compound	space group	case	theory	result
NbW₂O₈ (niobium tungsten oxide)	Cmmm	-	DFT (PBE)	lattice constant a 6.495 Å; lattice constant b 10.47 Å; lattice constant c 3.836 Å; density 7.496 g/cm³; mean distance to the nearest neighbour 1.948 Å
intermetallic Ti₂WAl₅	Pmm2	under biaxial strain of +1% in the (001) plane	DFT (PBEsol)	lattice constant a 3.872 Å; lattice constant b 4.090 Å; lattice constant c 7.847 Å; density 5.539 g/cm³; mean distance to the nearest neighbour 2.702 Å; shortest distance from Al to its first shell of neighbours 2.669 Å
Dy2Gd2B5	Pbam	-	PBE+U	lattice constant a 5.797 Å; lattice constant b 15.06 Å; lattice constant c 3.856 Å
intermetallic Ti₂Nb₃Mo₃	Pmm2	-	DFT (r2SCAN)	lattice constant a 4.441 Å; lattice constant b 4.647 Å; lattice constant c 6.450 Å; density 8.263 g/cm³; mean distance to the nearest neighbour 2.731 Å; shortest distance from Nb to its first shell of neighbours 2.708 Å